Computed values

With HSE06 with spin-orbit coupling, we obtain for HgAl2Sb2Te (Imm2) a share of Rashba's pattern in the conduction edge's spins in HSE06 of 97 % and a share of Rashba's pattern in the valence edge's spins in HSE06 of 65 %.